DFT results

We ran r2SCAN + Landauer transport on N at the Σ9 symmetric tilt GB in bcc Mo with boundary plane (114) and tilt axis [1-10] (interstitial, 1.19 solute atoms/nm²) (remark: this method missed its lab check on pure metals' clean boundaries) and found that its RA_doped − RA_clean is 0.003 fΩ m², its AR is 0.894 fΩ m², its ⟨R⟩, average electron reflection probability is 52.4 % and its area-normalised Landauer conductance, G/A is 0.5857 ×10¹⁵ S/m².
When interstitial N at the asymmetric 70° grain boundary (10 -6 -4 1)/(8 -6 -2 -9) in hcp Ru (site ranked 16 of 130 from the most stable by a learned potential, 0.99 solute atoms per nm²) is calculated with PBEsol + Landauer transport (remark: the same calculation in r2SCAN missed its lab check on pure metals' clean boundaries), the RA_doped − RA_clean is -0.014 fΩ m², the AR is 0.748 fΩ m², the R̄ (incident from (10 -6 -4 1) grain) is 51.1 %, the R̄ (incident from (8 -6 -2 -9) grain) is 57.0 % and the area-normalised Landauer conductance, G/A is 0.7219 ×10¹⁵ S/m².
When S substituting for Al at the Σ3 (111)[1-10] symmetric tilt grain boundary in CsCl-type RuAl (6.49 solute atoms per nm²) is calculated with r2SCAN + Landauer transport (remark: this method missed its lab check on pure metals' clean boundaries; may not be converged), the RA_doped − RA_clean is 0.36 fΩ m², the AR is 1.86 fΩ m², the ⟨R⟩, average electron reflection probability is 72.1 % and the area-normalised Landauer conductance, G/A is 0.3872 ×10¹⁵ S/m².
We ran LAK + Landauer transport on P-decorated Σ5 (210)[001] symmetric tilt GB in face-centred cubic Cu (substitutional at Cu site, 1.17 solute atoms/nm²) (remark: the same calculation in r2SCAN missed its lab check on pure metals' clean boundaries; may not be converged) and found that its RA_doped − RA_clean is 0.135 fΩ m², its AR is 0.280 fΩ m², its ⟨R⟩, average electron reflection probability is 24.4 % and its area-normalised Landauer conductance, G/A is 0.8724 ×10¹⁵ S/m².
When N-decorated Σ5 (210)[001] symmetric tilt GB in face-centred cubic Rh (interstitial, 6.19 solute atoms/nm²) is calculated with r2SCAN + Landauer transport (remark: this method missed its lab check on pure metals' clean boundaries; may not be converged), the RA_doped − RA_clean is 0.314 fΩ m², the AR is 0.623 fΩ m², the ⟨R⟩, average electron reflection probability is 59.5 % and the area-normalised Landauer conductance, G/A is 0.9547 ×10¹⁵ S/m².
When fcc Ir asymmetric Σ75 grain boundary (3 -4 0)/(2 -11 10) (52.2°) with interstitial C (site ranked 82 of 160 by stability with a machine-learned interatomic potential (1 = most stable), 0.9 solute atoms/nm²) is calculated with r2SCAN + Landauer transport (remark: this method missed its lab check on pure metals' clean boundaries), the RA_doped − RA_clean is 0.021 fΩ m², the AR is 0.608 fΩ m², the R̄ (incident from (3 -4 0) grain) is 55.5 %, the R̄ (incident from (2 -11 10) grain) is 54.8 % and the area-normalised Landauer conductance, G/A is 0.9079 ×10¹⁵ S/m².
We ran LAK + Landauer transport on NiAl (CsCl-type) Σ7(321)[-111] STGB with Si substituted for Ni (solute coverage 3.26 atoms/nm²) (remark: the same calculation in r2SCAN missed its lab check on pure metals' clean boundaries; the solute changed the boundary's structure; may not be converged) and found that its RA_doped − RA_clean is 0.208 fΩ m², its AR is 0.998 fΩ m², its ⟨R⟩, average electron reflection probability is 51.0 % and its area-normalised Landauer conductance, G/A is 0.5108 ×10¹⁵ S/m².